First-principles data

compound & space group & method & isotropic shear modulus μ (Hill approximation) [GPa] & aggregate Young's modulus Y (VRH) [GPa] & elastic tensor component C11 [GPa] & elastic tensor component C12 [GPa] & elastic tensor component C13 [GPa] & elastic tensor component C33 [GPa] \\
\hline
Hg5MgS6 & P3m1, no. 156 & PET-OMat-S (machine-learned potential) & 16.40 & 44.33 & 71.54 & 40.77 & 35.53 & 82.37 \\